Calculated properties

[DD-PBE0 on HSE06 geometries] diamond cubic Si (space group Fd-3m), C on Si's site next to Zn on Si's site, charge 0, spin 1, about C3v symmetry, nucleus: Si with 4 Si at 2.35 to 2.37 Å, 2.35 Å from the atom with the most spin, mean of 3 alike (remark: the isotropic part lacks core polarization): Si-29 contact hyperfine constant = 3.08 MHz, ²⁹Si dipolar hyperfine coupling T (A∥ = a_iso + 2T) = -0.62 MHz